First-principles data

1. methylated amorphous SiO2 (a model of SiOCH), with 2.8 Si-CH3 and 1.4 OH per nm², carrying the product of O-H* + Ru(acac)2(CO)2 → O-Ru(acac)(CO)2* + Hacac, reaction Ru(acac)(CO)2* + H2 → RuH(CO)2* + Hacac, supercell area 1.45 nm², p_gas = 10 Pa: transition-state theory on r2SCAN+rVV10 (remark: not checked against measurements; one patch of a glass that a learned potential made; the slab may have a lower form) log10 k_des (k_des in s⁻¹) for the gaseous product at 250 °C 4.7, log10 of the reactive sticking coefficient at 250 °C -6.4
2. a-HfO2 with a surface OH coverage of 6.7 per nm², reaction O-H* + HfCl4 → O-HfCl3* + HCl at a full inhibitor layer of dichlorodimethylsilane (bound by SiMe2Cl2 + H* → SiC2H6Cl* + HCl; 3.3 per nm²), supercell area 1.19 nm², p_gas = 10 Pa: transition-state theory on r2SCAN+rVV10 (remark: not checked against measurements; one patch of a glass that a learned potential made; with estimated vibrations) log10 k_des (k_des in s⁻¹) for the gaseous product at 250 °C 12.6, log10 of the reactive sticking coefficient at 250 °C -17.9